Task: estimate the r2SCAN meta-GGA result for wurtzite Zn0.67Mg0.33O with Ga on 8.33% of the cation sites and compensating vacancies on 4.17% of the cation sites (stress-free, one quasi-random Zn26Mg16Ga4O48 cell, lowest unconstrained path found for polarization reversal in 48 formula units) (remark: not checked against measurements).
Answer: polarization reversal barrier 17.8 meV per formula unit

Task: estimate the r2SCAN meta-GGA result for polar orthorhombic (Pca21) ZrO2 with Mg on 3.12% of the cation sites, compensating vacancies on 1.56% of the O sites and uncompensated vacancies on 3.12% of the O sites (stress-free, one quasi-random Zr31MgO61 cell, uniform polarization reversal with the polar and spacer layers swapping roles) (remark: not checked against measurements).
Answer: polarization reversal barrier 36.4 meV per formula unit, ΔE(reversed − initial), same dopant site occupancy 28.2 meV per formula unit and half the switched polarization along c 44.9 μC/cm2

Q: What does DFT (PBEsol) give for ZrO2:Be (Pca2₁, 3.12% cation-site substitution, 1.56% of O sites vacant for charge balance) (-2% biaxially strained (001) film, disorder represented by a single Zr31BeO63 SQS, concerted polarization flip via Pbcm as the oxygens pass between cations from one side of their plane to the other) (remark: not checked against measurements)?
A: The polarization reversal barrier is 121.9 meV per formula unit, the ΔE(reversed − initial), same dopant site occupancy is 10.3 meV per formula unit and the half the switched polarization along c is 70.4 μC/cm2.

Task: estimate the HSE06 on r2SCAN+rVV10 geometries result for polar orthorhombic Hf0.5Zr0.5O2 (space group Pca2_1) with 6.25% of the cations replaced by La and 3.12% by W (zero stress, single Zr15Hf14La2WO64 SQS, homogeneous polarization switching via the tetragonal phase) (remark: not checked against measurements).
Answer: polarization reversal barrier 31.9 meV per formula unit

Q: What does r2SCAN+rVV10 give for HfO2:Y (Pca2₁, 6.25% cation-site substitution, 1.56% of O sites vacant for charge balance) ((111) film, +1% biaxial strain, one Hf30Y2O63 SQS, lowest-barrier unconstrained switching path found, 32 f.u.) (remark: not checked against measurements; the saddle is unconfirmed)?
A: The polarization reversal barrier is 42.0 meV per formula unit.

Task: estimate the DFT-LDA result for polar orthorhombic (Pca21) ZrO2 with Er on 6.25% of the cation sites and compensating vacancies on 1.56% of the O sites ((111) film at -2% biaxial strain, one quasi-random Zr30Er2O63 cell, uniform polarization reversal through the tetragonal structure) (remark: not checked against measurements).
Answer: polarization reversal barrier 21.6 meV per formula unit, ΔE(reversed − initial), same dopant site occupancy 11.4 meV per formula unit and half the switched polarization along c 52.2 μC/cm2

Q: What does r2SCAN meta-GGA give for HfO2:Sc (Pca2₁, 6.25% cation-site substitution, 1.56% of O sites vacant for charge balance) ((111) layer under equibiaxial strain of -3%, one Hf30Sc2O63 special quasi-random cell, domain-wall-free switching with interchange of spacer and polar sublayers) (remark: not checked against measurements)?
A: The polarization reversal barrier is 49.7 meV per formula unit, the ΔE(reversed − initial), same dopant site occupancy is 18.0 meV per formula unit and the half the switched polarization along c is 54.7 μC/cm2.

Q: What does DFT (PBEsol) give for Ce-doped polar orthorhombic HfO2 (Pca2₁) with Ce on 6.25% of cation sites ((001) film, +3% biaxial strain, one Hf30Ce2O64 SQS, lowest-barrier unconstrained switching path found, 32 f.u.) (remark: not checked against measurements; the path passes a structure below both polar states; its saddle is one of uniform reversal)?
A: The polarization reversal barrier is 5.1 meV per formula unit.